Calculated properties

Formula  System  Theory  Remark  Result
amorphous In-Ga-Zn oxide (In:Ga:Zn = 2:1:2)  O atom (neighbours Ga at 1.95 Å (which has 4 O), Zn at 2.09 Å (4 O), In at 2.13 Å (5 O), In at 2.28 Å (6 O); 2.47 Å from the defect) at an O vacancy (charge +2; the missing O was bonded to 3 In; nearest metals In at 2.2 Å, In at 2.9 Å, In at 3.0 Å, Zn at 3.1 Å and Ga at 3.6 Å), 1 eV broadening, energy scale calibrated to ZnO's measured peak  r²SCAN with a full core hole  not checked against measurements; a learned potential made the glass  peak cross-section of the O K-edge absorption (1st of 2 peaks) 1.09 Mb; peak cross-section of the O K-edge absorption (2nd of 2 peaks) 1.04 Mb
am-In$_{2}$O$_{3}$  O atom (neighbours In at 2.15 Å (which has 6 O), In at 2.15 Å (5 O), In at 2.22 Å (6 O), In at 2.60 Å (5 O)), defect-free, quenched sample 1, 1 eV broadening, energy scale calibrated to ZnO's measured peak  LAK with a full core hole on r²SCAN geometries  not checked against measurements; a learned potential made the glass  peak cross-section of the O K-edge absorption (1st of 3 peaks) 0.93 Mb; peak cross-section of the O K-edge absorption (2nd of 3 peaks) 0.79 Mb; peak cross-section of the O K-edge absorption (3rd of 3 peaks) 0.65 Mb
am-InGaZnO$_{4}$  O atom (neighbours In at 2.10 Å (which has 5 O), In at 2.12 Å (5 O), In at 2.13 Å (5 O); 2.85 Å from the defect) at an O vacancy (charge +2; the missing O was bonded to 1 In, 1 Ga and 1 Zn; nearest metals Zn at 2.3 Å, In at 2.6 Å, Ga at 2.7 Å, Zn at 3.2 Å and In at 3.4 Å), 1 eV broadening, energy scale calibrated to ZnO's measured peak  LAK with a full core hole on r²SCAN geometries  not checked against measurements; a learned potential made the glass  peak cross-section of the O K-edge absorption (1st of 3 peaks) 1.24 Mb; peak cross-section of the O K-edge absorption (2nd of 3 peaks) 0.48 Mb; peak cross-section of the O K-edge absorption (3rd of 3 peaks) 0.51 Mb
amorphous In-Ga oxide (In:Ga = 1:1)  O atom (neighbours Ga at 1.93 Å (which has 4 O), In at 2.08 Å (5 O), In at 2.22 Å (6 O), In at 2.32 Å (6 O); 2.05 Å from the defect) at an O vacancy (charge +2; the missing O was bonded to 4 In; nearest metals In at 2.1 Å, In at 2.2 Å, In at 2.5 Å, In at 2.7 Å and Ga at 3.7 Å), 1 eV broadening, energy scale calibrated to ZnO's measured peak  r²SCAN with a full core hole  not checked against measurements; a learned potential made the glass  peak cross-section of the O K-edge absorption (1st of 3 peaks) 1.33 Mb; peak cross-section of the O K-edge absorption (2nd of 3 peaks) 0.79 Mb; peak cross-section of the O K-edge absorption (3rd of 3 peaks) 0.39 Mb
amorphous In-Ga-Zn oxide (In:Ga:Zn = 10:1:1)  mean spectrum of 8 random O atoms, defect-free, quenched sample 1, 1 eV broadening, energy scale calibrated to ZnO's measured peak  LAK with a full core hole on r²SCAN geometries  not checked against measurements; a learned potential made the glass  peak cross-section of the O K-edge absorption (1st of 2 peaks) 0.94 Mb; peak cross-section of the O K-edge absorption (2nd of 2 peaks) 0.71 Mb
In-Ga-Zn oxide (amorphous, 3:1:2 metal atomic ratio)  O atom (neighbours Zn at 2.02 Å (which has 4 O), Ga at 2.10 Å (5 O), In at 2.22 Å (6 O), In at 2.24 Å (6 O)), defect-free, quenched sample 2, 1 eV broadening, energy scale calibrated to ZnO's measured peak  LAK with a full core hole on r²SCAN geometries  not checked against measurements; a learned potential made the glass  peak cross-section of the O K-edge absorption (1st of 3 peaks) 1.01 Mb; peak cross-section of the O K-edge absorption (2nd of 3 peaks) 0.82 Mb; peak cross-section of the O K-edge absorption (3rd of 3 peaks) 0.67 Mb
non-crystalline In-Ga oxide of metal composition In:Ga = 3:1  O atom (neighbours Ga at 1.86 Å (which has 4 O), Ga at 1.90 Å (4 O), In at 2.14 Å (6 O)), defect-free, quenched sample 1, 1 eV broadening, energy scale calibrated to ZnO's measured peak  r²SCAN with half a core hole  not checked against measurements; a learned potential made the glass  peak cross-section of the O K-edge absorption (1st of 2 peaks) 1.24 Mb; peak cross-section of the O K-edge absorption (2nd of 2 peaks) 0.99 Mb
In-Ga-Zn oxide (amorphous, 4:1:1 metal atomic ratio)  O atom (neighbours Zn at 1.97 Å (which has 4 O), Zn at 2.08 Å (5 O), In at 2.12 Å (5 O), In at 2.21 Å (6 O)), defect-free, quenched sample 4, 1 eV broadening, energy scale calibrated to ZnO's measured peak  LAK with a full core hole on r²SCAN geometries  not checked against measurements; a learned potential made the glass  peak cross-section of the O K-edge absorption (1st of 2 peaks) 1.00 Mb; peak cross-section of the O K-edge absorption (2nd of 2 peaks) 1.00 Mb
In-Ga-Zn oxide (amorphous, 5:1:6 metal atomic ratio)  O atom (neighbours Zn at 1.87 Å (which has 4 O), In at 2.03 Å (5 O), In at 2.14 Å (6 O); 2.9 Å from the defect) at an O vacancy (charge +2; the missing O was bonded to 2 In and 1 Ga; nearest metals In at 2.2 Å, Ga at 2.5 Å, Zn at 3.2 Å, Zn at 3.3 Å and In at 3.3 Å), 1 eV broadening, energy scale calibrated to ZnO's measured peak  LAK with a full core hole on r²SCAN geometries  not checked against measurements; a learned potential made the glass; includes a lasting rearrangement of the glass  peak cross-section of the O K-edge absorption (1st of 4 peaks) 0.88 Mb; peak cross-section of the O K-edge absorption (2nd of 4 peaks) 0.61 Mb; peak cross-section of the O K-edge absorption (3rd of 4 peaks) 0.40 Mb; peak cross-section of the O K-edge absorption (4th of 4 peaks) 0.50 Mb
In-Ga-Zn oxide (amorphous, 5:1:3 metal atomic ratio)  O atom (neighbours Ga at 1.84 Å (which has 4 O), In at 2.09 Å (5 O), In at 2.14 Å (6 O)), defect-free, quenched sample 2, 1 eV broadening, energy scale calibrated to ZnO's measured peak  r²SCAN with half a core hole  not checked against measurements; a learned potential made the glass  peak cross-section of the O K-edge absorption (1st of 3 peaks) 1.08 Mb; peak cross-section of the O K-edge absorption (2nd of 3 peaks) 1.21 Mb; peak cross-section of the O K-edge absorption (3rd of 3 peaks) 0.83 Mb
amorphous In-Ga-Zn oxide (In:Ga:Zn = 1:2:1)  O atom (neighbours Ga at 1.86 Å (which has 5 O), Zn at 1.91 Å (4 O), In at 2.06 Å (5 O); 2.53 Å from the defect) at an O vacancy (charge +2; the missing O was bonded to 1 In and 2 Ga; nearest metals In at 1.8 Å, Ga at 1.9 Å, Ga at 2.2 Å, Ga at 3.5 Å and Zn at 3.7 Å), 1 eV broadening, energy scale calibrated to ZnO's measured peak  LAK with a full core hole on r²SCAN geometries  not checked against measurements; a learned potential made the glass; includes a lasting rearrangement of the glass  peak cross-section of the O K-edge absorption (1st of 4 peaks) 0.79 Mb; peak cross-section of the O K-edge absorption (2nd of 4 peaks) 0.67 Mb; peak cross-section of the O K-edge absorption (3rd of 4 peaks) 0.65 Mb; peak cross-section of the O K-edge absorption (4th of 4 peaks) 0.59 Mb
In-Ga-Zn oxide (amorphous, 1:1:2 metal atomic ratio)  O atom (of a hydroxyl; neighbours Zn at 2.01 Å (which has 4 O), Zn at 2.08 Å (5 O), In at 2.36 Å (6 O); H at 0.970 Å; 0.97 Å from the defect) at interstitial H (charge +1; as a hydroxyl; nearest metals Zn at 2.4 Å, Zn at 2.6 Å, Zn at 2.9 Å, In at 2.9 Å and In at 3.4 Å), 1 eV broadening, energy scale calibrated to ZnO's measured peak  r²SCAN with half a core hole  not checked against measurements; a learned potential made the glass  peak cross-section of the O K-edge absorption (1st of 4 peaks) 0.99 Mb; peak cross-section of the O K-edge absorption (2nd of 4 peaks) 1.12 Mb; peak cross-section of the O K-edge absorption (3rd of 4 peaks) 0.67 Mb; peak cross-section of the O K-edge absorption (4th of 4 peaks) 0.55 Mb
non-crystalline In-Zn oxide of metal composition In:Zn = 1:1  O atom (neighbours Zn at 1.96 Å (which has 4 O), Zn at 2.02 Å (4 O), In at 2.26 Å (5 O), In at 2.27 Å (6 O); 2.52 Å from the defect) at an O vacancy (charge +2; the missing O was bonded to 2 In and 1 Zn; nearest metals In at 2.1 Å, Zn at 2.2 Å, In at 2.3 Å, Zn at 2.9 Å and In at 2.9 Å), 1 eV broadening, energy scale calibrated to ZnO's measured peak  LAK with a full core hole on r²SCAN geometries  not checked against measurements; a learned potential made the glass  peak cross-section of the O K-edge absorption (1st of 3 peaks) 1.04 Mb; peak cross-section of the O K-edge absorption (2nd of 3 peaks) 0.87 Mb; peak cross-section of the O K-edge absorption (3rd of 3 peaks) 0.39 Mb
In-Ga-Zn oxide (amorphous, 1:1:4 metal atomic ratio)  O atom (neighbours Ga at 1.91 Å (which has 4 O), Zn at 1.93 Å (4 O), Zn at 1.95 Å (4 O), Zn at 2.00 Å (3 O)), defect-free, quenched sample 1, 1 eV broadening, energy scale calibrated to ZnO's measured peak  r²SCAN with half a core hole  not checked against measurements; a learned potential made the glass  peak cross-section of the O K-edge absorption (1st of 4 peaks) 1.08 Mb; peak cross-section of the O K-edge absorption (2nd of 4 peaks) 1.13 Mb; peak cross-section of the O K-edge absorption (3rd of 4 peaks) 1.13 Mb; peak cross-section of the O K-edge absorption (4th of 4 peaks) 0.55 Mb
In-Ga-Zn oxide (amorphous, 2:1:1 metal atomic ratio)  O atom (neighbours Ga at 1.89 Å (which has 5 O), Ga at 1.94 Å (5 O), In at 2.05 Å (6 O)), defect-free, quenched sample 4, 1 eV broadening, energy scale calibrated to ZnO's measured peak  LAK with a full core hole on r²SCAN geometries  not checked against measurements; a learned potential made the glass  peak cross-section of the O K-edge absorption (1st of 3 peaks) 0.83 Mb; peak cross-section of the O K-edge absorption (2nd of 3 peaks) 0.85 Mb; peak cross-section of the O K-edge absorption (3rd of 3 peaks) 0.46 Mb